GaN, Ge on the Ga site neighboring a N vacancy (Ge_Ga–V_N), net magnetization 0 μB (q = +2), 1 μB (q = +1), metastable geometry for q = +1 by DD-r2SCAN (remark: the pair isn't bound at some charges; such values missed their lab check) -> vertical emission energy for radiative capture of an electron by the defect in charge state +2 0.44 eV, vertical absorption energy for exciting an electron from the defect at charge +1 to the conduction band 2.03 eV, vertical transition energy for radiative hole capture, initial charge state +1 1.66 eV, optical ionization energy (vertical) for hole detrapping from charge +2 3.25 eV
MgO (space group Fm-3m), Au on Mg's site, net spin 1 μB at charge 0 and 0 μB at charge -1 by r2SCAN (remark: such energies were too low in their lab check) -> vertical emission energy for radiative capture of an electron by the defect in charge state 0 1.58 eV, vertical absorption energy for exciting an electron from the defect at charge -1 to the conduction band 4.15 eV, vertical transition energy for radiative hole capture, initial charge state -1 1.54 eV, optical ionization energy (vertical) for hole detrapping from charge 0 4.11 eV
wurtzite AlN (space group P63mc), Si on Al's site next to a vacancy of Al, net spin 3 μB at charge +1 and 2 μB at charge 0 by HSE06 (remark: the spin is unsure; such energies were too low in their lab check) -> vertical emission energy for radiative capture of an electron by the defect in charge state +1 3.73 eV, vertical absorption energy for exciting an electron from the defect at charge 0 to the conduction band 4.89 eV, vertical transition energy for radiative hole capture, initial charge state 0 0.71 eV, optical ionization energy (vertical) for hole detrapping from charge +1 1.86 eV
monoclinic HfO2 (space group P21/c), Ba on the Hf site neighboring Ta on the Hf site (Ba_Hf–Ta_Hf), spin-polarized, total moment 1 μB at charge state +2 and 0 μB at charge state +1 by HISS (remark: such values missed their lab check) -> vertical emission energy for radiative capture of an electron by the defect in charge state +2 3.96 eV
HfZrO4 (space group Pc), Si on the Hf site (Si_Hf), net magnetization 0 μB (q = 0), 1 μB (q = -1), metastable geometry for q = -1 by HISS (remark: it has rearranged away from the named sites; the host also self-traps holes; such values missed their lab check) -> vertical transition energy for radiative hole capture, initial charge state -1 4.87 eV
2H-WS2 (space group P63/mmc), vacancy of W, net spin 0 μB at charge 0 and 1 μB at charge -1 by HISS (remark: such values missed their lab check) -> vertical emission energy for radiative capture of an electron by the defect in charge state 0 1.34 eV, vertical absorption energy for exciting an electron from the defect at charge -1 to the conduction band 1.51 eV, vertical transition energy for radiative hole capture, initial charge state -1 0.13 eV, optical ionization energy (vertical) for hole detrapping from charge 0 0.31 eV
zircon-type HfSiO4, N on the O site (N_O), net magnetization 1 μB (q = +2), 0 μB (q = +1), metastable geometry for q = +1 by HISS (remark: one charge is never the lowest (negative U); the same atoms are lower as another defect; such values missed their lab check) -> vertical emission energy for radiative capture of an electron by the defect in charge state +2 4.71 eV, vertical absorption energy for exciting an electron from the defect at charge +1 to the conduction band 7.50 eV, vertical transition energy for radiative hole capture, initial charge state +1 0.71 eV, optical ionization energy (vertical) for hole detrapping from charge +2 3.50 eV
zinc-blende SiGe, Ag on the Si site (Ag_Si), ordered alloy, total magnetic moment 2 μB for q = -1 and 1 μB for q = -2 by HSE06 (remark: the spin is unsure; such energies were too low in their lab check) -> vertical emission energy for radiative capture of an electron by the defect in charge state -1 0.11 eV, vertical absorption energy for exciting an electron from the defect at charge -2 to the conduction band 0.32 eV, vertical transition energy for radiative hole capture, initial charge state -2 0.77 eV, optical ionization energy (vertical) for hole detrapping from charge -1 0.98 eV
β-Si3N4, Hf on the Si site neighboring a N vacancy (Hf_Si–V_N), N site in a shell of 3 Si, mean radius 1.73 Å, charge states 0 and -1 with net moments of 1 μB and 0 μB respectively by HISS (remark: such values missed their lab check) -> vertical emission energy for radiative capture of an electron by the defect in charge state 0 2.37 eV, vertical absorption energy for exciting an electron from the defect at charge -1 to the conduction band 4.01 eV, vertical transition energy for radiative hole capture, initial charge state -1 2.61 eV, optical ionization energy (vertical) for hole detrapping from charge 0 4.26 eV
diamond cubic Si (space group Fd-3m), Te on Si's site next to interstitial O, net spin 1 μB at charge +1 and 0 μB at charge 0 by HISS (remark: depends on the cell's size; such values missed their lab check) -> vertical emission energy for radiative capture of an electron by the defect in charge state +1 0.08 eV, vertical absorption energy for exciting an electron from the defect at charge 0 to the conduction band 0.10 eV, vertical transition energy for radiative hole capture, initial charge state 0 1.32 eV, optical ionization energy (vertical) for hole detrapping from charge +1 1.34 eV
α-quartz SiO2 (space group P3221), Ge on the Si site neighboring Sn on the Si site (Ge_Si–Sn_Si), spin-polarized, total moment 0 μB at charge state 0 and 1 μB at charge state -1 by HISS (remark: the same atoms are lower as another defect; such values missed their lab check) -> vertical emission energy for radiative capture of an electron by the defect in charge state 0 0.23 eV, vertical absorption energy for exciting an electron from the defect at charge -1 to the conduction band 4.22 eV, vertical transition energy for radiative hole capture, initial charge state -1 4.75 eV, optical ionization energy (vertical) for hole detrapping from charge 0 8.74 eV
monoclinic Ga2O3, Zr on the Ga site neighboring an O vacancy (Zr_Ga–V_O), Ga site with 6 O at avg. 2.00 Å and O site with 4 Ga at avg. 2.01 Å, spin moment 1 μB for charge +2 and 0 μB for charge +1, metastable state at charges +2 and +1 by r2SCAN (remark: one charge is never the lowest (negative U); the pair isn't bound at some charges; the host also self-traps holes; such energies were too low in their lab check) -> vertical transition energy for radiative hole capture, initial charge state +1 0.36 eV, optical ionization energy (vertical) for hole detrapping from charge +2 2.56 eV
alpha-Al2O3 (space group R-3c), La on the Al site neighboring an O vacancy (La_Al–V_O), spin-polarized, total moment 0 μB at charge state 0 and 1 μB at charge state -1 by DD-r2SCAN (remark: such values missed their lab check) -> vertical emission energy for radiative capture of an electron by the defect in charge state 0 0.72 eV, vertical absorption energy for exciting an electron from the defect at charge -1 to the conduction band 3.44 eV, vertical transition energy for radiative hole capture, initial charge state -1 6.71 eV, optical ionization energy (vertical) for hole detrapping from charge 0 9.42 eV
4H-SiC (space group P63mc), Ti on Si's site next to a vacancy of Si, on the hexagonal site of Si and the quasi-cubic site of Si, net spin 3 μB at charge -1 and 2 μB at charge -2 by HSE06 (remark: the same atoms are lower as another defect; the spin is unsure; such energies were too low in their lab check) -> vertical emission energy for radiative capture of an electron by the defect in charge state -1 0.71 eV, vertical absorption energy for exciting an electron from the defect at charge -2 to the conduction band 1.34 eV, vertical transition energy for radiative hole capture, initial charge state -2 1.80 eV, optical ionization energy (vertical) for hole detrapping from charge -1 2.43 eV
C (space group Fd-3m), Ge on C's site next to interstitial H, net spin 1 μB at charge 0 and 0 μB at charge -1, in a metastable form at charge 0 by HSE06 (remark: the pair isn't bound at some charges; such energies were too low in their lab check) -> vertical emission energy for radiative capture of an electron by the defect in charge state 0 1.26 eV, vertical absorption energy for exciting an electron from the defect at charge -1 to the conduction band 1.56 eV, vertical transition energy for radiative hole capture, initial charge state -1 3.74 eV, optical ionization energy (vertical) for hole detrapping from charge 0 4.03 eV
InGaZnO4 (space group P2/m), Hf on the In site neighboring a Ga vacancy (Hf_In–V_Ga), ordered cation arrangement, at the In site with 6 O nearest neighbours, mean distance 2.19 Å, net magnetization 1 μB in charge state -1 and 0 μB in charge state -2 by r2SCAN (remark: such energies were too low in their lab check) -> vertical emission energy for radiative capture of an electron by the defect in charge state -1 0.63 eV, vertical absorption energy for exciting an electron from the defect at charge -2 to the conduction band 1.53 eV, vertical transition energy for radiative hole capture, initial charge state -2 0.26 eV, optical ionization energy (vertical) for hole detrapping from charge -1 1.16 eV
rutile TiO2 (space group P42/mnm), Os on the Ti site (Os_Ti), spin-polarized, total moment 2 μB at charge state +2 and 3 μB at charge state +1 by DD-r2SCAN (remark: depends on the cell's size; such values missed their lab check) -> vertical emission energy for radiative capture of an electron by the defect in charge state +2 1.35 eV, vertical absorption energy for exciting an electron from the defect at charge +1 to the conduction band 2.95 eV
Cu2O (space group Pn-3m), N on the O site (N_O), spin-polarized, total moment 2 μB at charge state +1 and 1 μB at charge state 0 by HISS (remark: such values missed their lab check) -> vertical emission energy for radiative capture of an electron by the defect in charge state +1 2.68 eV, optical ionization energy (vertical) for hole detrapping from charge +1 0.18 eV
GaAs, Rh on the Ga site (Rh_Ga), spin-polarized, total moment 0 μB at charge state +2 and 1 μB at charge state +1 by HISS (remark: one charge would lose its carrier to a band; such values missed their lab check) -> vertical emission energy for radiative capture of an electron by the defect in charge state +2 1.56 eV, optical ionization energy (vertical) for hole detrapping from charge +2 0.16 eV
zinc-blende ZnS, Pb on the Zn site (Pb_Zn), spin-polarized, total moment 0 μB at charge state +2 and 1 μB at charge state +1 by HISS (remark: such values missed their lab check) -> vertical emission energy for radiative capture of an electron by the defect in charge state +2 2.26 eV, vertical absorption energy for exciting an electron from the defect at charge +1 to the conduction band 3.57 eV, vertical transition energy for radiative hole capture, initial charge state +1 0.35 eV, optical ionization energy (vertical) for hole detrapping from charge +2 1.66 eV
wurtzite BeO, F on the O site (F_O), spin-polarized, total moment 1 μB at charge state 0 and 0 μB at charge state -1 by HISS (remark: one charge is never the lowest (negative U); such values missed their lab check) -> vertical emission energy for radiative capture of an electron by the defect in charge state 0 0.29 eV, vertical absorption energy for exciting an electron from the defect at charge -1 to the conduction band 5.26 eV, vertical transition energy for radiative hole capture, initial charge state -1 5.58 eV, optical ionization energy (vertical) for hole detrapping from charge 0 10.55 eV
ZnO, Ag on the Zn site neighboring a Zn vacancy (Ag_Zn–V_Zn), spin-polarized, total moment 0 μB at charge state -1 and 1 μB at charge state -2 by DD-r2SCAN (remark: a lower electronic state was found; such values missed their lab check) -> vertical emission energy for radiative capture of an electron by the defect in charge state -1 1.20 eV, vertical absorption energy for exciting an electron from the defect at charge -2 to the conduction band 2.53 eV, vertical transition energy for radiative hole capture, initial charge state -2 0.82 eV, optical ionization energy (vertical) for hole detrapping from charge -1 2.15 eV
GaP, Pt on the Ga site (Pt_Ga), spin-polarized, total moment 1 μB at charge state -2 and 0 μB at charge state -3 by DD-r2SCAN (remark: such values missed their lab check) -> vertical emission energy for radiative capture of an electron by the defect in charge state -2 0.09 eV, vertical absorption energy for exciting an electron from the defect at charge -3 to the conduction band 0.44 eV, vertical transition energy for radiative hole capture, initial charge state -3 1.91 eV, optical ionization energy (vertical) for hole detrapping from charge -2 2.26 eV
cubic Y2O3 (space group Ia-3), N on the O site (N_O), net magnetization 1 μB (q = +4), 2 μB (q = +3), metastable geometry for q = +3 by HISS (remark: it has rearranged away from the named sites; one charge is never the lowest (negative U); a lower electronic state was found; such values missed their lab check) -> vertical emission energy for radiative capture of an electron by the defect in charge state +4 1.84 eV, vertical absorption energy for exciting an electron from the defect at charge +3 to the conduction band 4.11 eV
bixbyite In2O3 (space group Ia-3), Se on O's site, net spin 1 μB at charge +3 and 0 μB at charge +2, in a metastable form at charge +2 by HSE06 (remark: it has rearranged away from the named sites; one charge is never the lowest (negative U); the host also self-traps holes; such energies were too low in their lab check) -> vertical transition energy for radiative hole capture, initial charge state +2 0.05 eV, optical ionization energy (vertical) for hole detrapping from charge +3 2.41 eV
monoclinic ZrO2, Zn on the Zr site (Zn_Zr), spin-polarized, total moment 2 μB at charge state +2 and 1 μB at charge state +1 by HISS (remark: the same atoms are lower as another defect; one charge is never the lowest (negative U); such values missed their lab check) -> vertical emission energy for radiative capture of an electron by the defect in charge state +2 3.36 eV
cubic Sc2O3 (space group Ia-3), Mg on Sc's site, on the Sc site with 6 O neighbours at a mean 2.12 Å, net spin 1 μB at charge 0 and 0 μB at charge -1, in a metastable form at charge -1 by HSE06 (remark: the same atoms are lower as another defect; such energies were too low in their lab check) -> vertical emission energy for radiative capture of an electron by the defect in charge state 0 3.56 eV, optical ionization energy (vertical) for hole detrapping from charge 0 2.15 eV
Ge, substitutional Ga neighboring substitutional In (Ga_Ge–In_Ge), spin-polarized, total moment 0 μB at charge state 0 and 1 μB at charge state -1 by DD-r2SCAN (remark: the pair isn't bound at some charges; such values missed their lab check) -> vertical emission energy for radiative capture of an electron by the defect in charge state 0 0.52 eV, optical ionization energy (vertical) for hole detrapping from charge 0 0.18 eV
AlAs, As vacancy (V_As), spin-polarized, total moment 0 μB at charge state +1 and 1 μB at charge state 0 by r2SCAN (remark: one charge is never the lowest (negative U); such energies were too low in their lab check) -> vertical emission energy for radiative capture of an electron by the defect in charge state +1 0.20 eV, vertical absorption energy for exciting an electron from the defect at charge 0 to the conduction band 1.22 eV, vertical transition energy for radiative hole capture, initial charge state 0 0.59 eV, optical ionization energy (vertical) for hole detrapping from charge +1 1.61 eV
Si2N2O (space group Cmc21), B on Si's site, net spin 2 μB at charge +1 and 1 μB at charge 0 by HISS (remark: such values missed their lab check) -> vertical emission energy for radiative capture of an electron by the defect in charge state +1 5.51 eV, optical ionization energy (vertical) for hole detrapping from charge +1 1.92 eV
A-La2O3, Sb on the La site (Sb_La), net magnetization 1 μB (q = -1), 0 μB (q = -2), metastable geometry for q = -1 by HISS (remark: one charge is never the lowest (negative U); the host also self-traps holes; such values missed their lab check) -> vertical transition energy for radiative hole capture, initial charge state -2 2.73 eV, optical ionization energy (vertical) for hole detrapping from charge -1 4.93 eV